Calculated properties

crystal  case  theory  remark  result
single O atom bound to the Ir(211) slab already carrying 1.6 C2H5C5H4 fragments per nm²  1.82 nm² cell  optB88-vdW//rev-vdW-DF2  the same calculation in rev-vdW-DF2 missed its lab check on clean surfaces  formation energy w.r.t. H2O(g) + H2(g) -0.32 eV
O adatom on Rh(211) precovered with 5.6 C atoms per nm²  1.07 nm² cell  optB88-vdW//rev-vdW-DF2  the same calculation in rev-vdW-DF2 missed its lab check on clean surfaces; the surface itself rearranges; the layer has a lower arrangement that the search missed  formation energy w.r.t. H2O(g) + H2(g) 0.16 eV; ΔE_ads relative to the clean surface (positive = weaker adsorption) 0.12 eV